Computed values

Crystal & Space group & Theory & Result \\
\hline
TaNbN & P3m1 & PET-OMAD-S (machine-learned potential) & bulk modulus 245 GPa \\
Ca2LaRuO6 & R-3 & DFT (PBEsol) & largest spin moment on one atom 1.977 μB \\